DFT results

Ni2B (space group I4/mcm) by r²SCAN + Boltzmann transport (remark: this method missed its lab check) -> a-axis electron mean free path at 295 K, ρλ/ρ_ph 9.73 nm, EMFP at 295 K, ∥ c (ρλ product / phonon-limited resistivity) 9.67 nm, current-weighted electron mean free path along the a axis at 295 K 11.1 nm, c-axis electron mean free path at 295 K (current-weighted average) 11.2 nm
Heusler Cu₂ZrAl (space group Fm-3m) by PBEsol + Boltzmann transport (remark: the same calculation in r2SCAN missed its lab check) -> electron mean free path at 295 K, ρλ/ρ_ph 6.95 nm, current-weighted electron mean free path at 295 K 7.08 nm